sodium thallium indium bromide NaTl2InBr4 in P2/m, No. 10; r2SCAN+rVV10; principal component of the electric field gradient at the sodium site 0.115 ×10²¹ V/m²; EFG asymmetry parameter η at the Na site 0.16; Na quadrupolar coupling magnitude 0.288 MHz; frequency of the uppermost Na NQR line 0.145 MHz; principal component of the electric field gradient at the indium site -1.21 ×10²¹ V/m²; EFG asymmetry parameter η at the In site 0.61
Na4Ac3SbS8 in R-3m, No. 166; r2SCAN+rVV10; principal component of the electric field gradient at the actinium site 15.2 ×10²¹ V/m²; EFG asymmetry parameter η at the Ac site 0.22; principal component of the electric field gradient at the antimony site -1.55 ×10²¹ V/m²; EFG asymmetry parameter η at the Sb site 0.00; Sb quadrupolar coupling magnitude 20.4 MHz; frequency of the uppermost Sb NQR line 6.11 MHz
LaAl5 in P6/mmm; r²SCAN; principal component of the electric field gradient at the lanthanum site 3.86 ×10²¹ V/m²; EFG asymmetry parameter η at the La site 0.00; La quadrupolar coupling magnitude 19.2 MHz; frequency of the uppermost La NQR line 4.12 MHz
Mn6Ge2CN in P-4m2; r²SCAN; principal component of the electric field gradient at the germanium site 5.15 ×10²¹ V/m²; EFG asymmetry parameter η at the Ge site 0.24; Ge quadrupolar coupling magnitude 24.4 MHz; frequency of the uppermost Ge NQR line 4.05 MHz; principal component of the electric field gradient at the carbon site -0.12 ×10²¹ V/m²; EFG asymmetry parameter η at the C site 0.00
Na4Mg(SCN)6 in P-31c, No. 163; r²SCAN; principal component of the electric field gradient at the magnesium site -0.172 ×10²¹ V/m²; EFG asymmetry parameter η at the Mg site 0.00; Mg quadrupolar coupling magnitude 0.830 MHz; frequency of the uppermost Mg NQR line 0.249 MHz; principal component of the electric field gradient at the carbon site -3.49 ×10²¹ V/m²; EFG asymmetry parameter η at the C site 0.15
hafnium aluminum germanide Hf2Al3Ge2 in C2/m, No. 12; r²SCAN; principal component of the electric field gradient at the hafnium site -12.7 ×10²¹ V/m²; EFG asymmetry parameter η at the Hf site 0.09; Hf quadrupolar coupling magnitude 1036 MHz; frequency of the uppermost Hf NQR line 222 MHz; principal component of the electric field gradient at the germanium site 5.31 ×10²¹ V/m²; EFG asymmetry parameter η at the Ge site 0.10
manganese cobalt germanide MnCoGe in Pnma, No. 62; r²SCAN; principal component of the electric field gradient at the manganese site -1.98 ×10²¹ V/m²; EFG asymmetry parameter η at the Mn site 0.27; Mn quadrupolar coupling magnitude 15.8 MHz; frequency of the uppermost Mn NQR line 4.67 MHz; principal component of the electric field gradient at the cobalt site -2.85 ×10²¹ V/m²; EFG asymmetry parameter η at the Co site 0.10
Sc2MgAg in P4/mmm; r²SCAN; principal component of the electric field gradient at the scandium site 0.70 ×10²¹ V/m²; EFG asymmetry parameter η at the Sc site 0.00; Sc quadrupolar coupling magnitude 3.71 MHz; frequency of the uppermost Sc NQR line 0.796 MHz; principal component of the electric field gradient at the magnesium site 0.66 ×10²¹ V/m²; EFG asymmetry parameter η at the Mg site 0.00
C12H12Cl4N2Pt in P-1, No. 2; r2SCAN+rVV10; principal component of the electric field gradient at the nitrogen site 1.88 ×10²¹ V/m²; EFG asymmetry parameter η at the N site 0.40; N quadrupolar coupling magnitude 0.929 MHz; frequency of the uppermost N NQR line 0.790 MHz
PtSeBr2 in P-1; r2SCAN+rVV10; principal component of the electric field gradient at the selenium site 41.7 ×10²¹ V/m²; EFG asymmetry parameter η at the Se site 0.25
AgBC4N4 in P-43m; r²SCAN; principal component of the electric field gradient at the silver site 0.00 ×10²¹ V/m²; principal component of the electric field gradient at the boron site 0.00 ×10²¹ V/m²; principal component of the electric field gradient at the carbon site -4.57 ×10²¹ V/m²; EFG asymmetry parameter η at the C site 0.00; principal component of the electric field gradient at the nitrogen site -7.33 ×10²¹ V/m²; EFG asymmetry parameter η at the N site 0.00
calcium ruthenium germanide CaRuGe2 in P21/m, No. 11; r²SCAN; principal component of the electric field gradient at the calcium site 0.27 ×10²¹ V/m²; EFG asymmetry parameter η at the Ca site 0.71; Ca quadrupolar coupling magnitude 0.270 MHz; frequency of the uppermost Ca NQR line 0.055 MHz; principal component of the electric field gradient at the ruthenium site -3.26 ×10²¹ V/m²; EFG asymmetry parameter η at the Ru site 0.73
C12H10BiCl3N2 in P-1, No. 2; r2SCAN+rVV10; principal component of the electric field gradient at the bismuth site 13.0 ×10²¹ V/m²; EFG asymmetry parameter η at the Bi site 0.10; Bi quadrupolar coupling magnitude 132 MHz; frequency of the uppermost Bi NQR line 22.0 MHz
Sc-Zr-Ni-Bi compound Sc4ZrNi2Bi in I4/mcm, No. 140; r²SCAN; principal component of the electric field gradient at the scandium site 1.12 ×10²¹ V/m²; EFG asymmetry parameter η at the Sc site 0.88; Sc quadrupolar coupling magnitude 5.98 MHz; frequency of the uppermost Sc NQR line 1.17 MHz; principal component of the electric field gradient at the zirconium site 10.5 ×10²¹ V/m²; EFG asymmetry parameter η at the Zr site 0.00
barium copper arsenide Ba2CuAs3 in Fmmm, No. 69; r2SCAN+rVV10; principal component of the electric field gradient at the copper site -4.22 ×10²¹ V/m²; EFG asymmetry parameter η at the Cu site 0.48; Cu quadrupolar coupling magnitude 22.4 MHz; frequency of the uppermost Cu NQR line 11.7 MHz
scandium iron telluride Sc5Fe2Te2 in Cmcm, No. 63; r²SCAN; principal component of the electric field gradient at the tellurium site 6.40 ×10²¹ V/m²; EFG asymmetry parameter η at the Te site 0.28
Ba3RhPd in P21/m; r²SCAN; principal component of the electric field gradient at the rhodium site 0.80 ×10²¹ V/m²; EFG asymmetry parameter η at the Rh site 0.27; principal component of the electric field gradient at the palladium site -5.26 ×10²¹ V/m²; EFG asymmetry parameter η at the Pd site 0.75; Pd quadrupolar coupling magnitude 83.9 MHz; frequency of the uppermost Pd NQR line 23.1 MHz
Y2AlSn2 in P4/mbm; r²SCAN; principal component of the electric field gradient at the tin site -16.0 ×10²¹ V/m²; EFG asymmetry parameter η at the Sn site 0.38
strontium rhodium boride SrRhB in P4/nmm, No. 129; r2SCAN+rVV10; principal component of the electric field gradient at the boron site 0.71 ×10²¹ V/m²; EFG asymmetry parameter η at the B site 0.00; B quadrupolar coupling magnitude 0.696 MHz; frequency of the uppermost B NQR line 0.348 MHz
La-Ga-Al compound La2GaAl7 in P-4m2, No. 115; r²SCAN; principal component of the electric field gradient at the lanthanum site 3.52 ×10²¹ V/m²; EFG asymmetry parameter η at the La site 0.22; La quadrupolar coupling magnitude 17.6 MHz; frequency of the uppermost La NQR line 3.74 MHz; principal component of the electric field gradient at the gallium site -4.97 ×10²¹ V/m²; EFG asymmetry parameter η at the Ga site 0.00
thallium strontium plutonium chloride TlSrPuCl6 in P-31c, No. 163; r2SCAN+U; principal component of the electric field gradient at the thallium site 1.51 ×10²¹ V/m²; EFG asymmetry parameter η at the Tl site 0.41; principal component of the electric field gradient at the strontium site 2.43 ×10²¹ V/m²; EFG asymmetry parameter η at the Sr site 0.10; Sr quadrupolar coupling magnitude 17.9 MHz; frequency of the uppermost Sr NQR line 2.98 MHz
strontium vanadium fluoride Sr2VF7 in P21/c, No. 14; r2SCAN+U; principal component of the electric field gradient at the vanadium site -4.43 ×10²¹ V/m²; EFG asymmetry parameter η at the V site 0.78; V quadrupolar coupling magnitude 5.56 MHz; frequency of the uppermost V NQR line 1.12 MHz
CoSnTeO6 in P-31c, No. 163; r2SCAN+U; principal component of the electric field gradient at the tellurium site 4.10 ×10²¹ V/m²; EFG asymmetry parameter η at the Te site 0.00; principal component of the electric field gradient at the oxygen site -11.6 ×10²¹ V/m²; EFG asymmetry parameter η at the O site 0.75; O quadrupolar coupling magnitude 7.17 MHz; frequency of the uppermost O NQR line 1.98 MHz
protactinium plutonium phosphide PaPuP2 in R-3m, No. 166; r²SCAN; principal component of the electric field gradient at the phosphorus site 0.00 ×10²¹ V/m²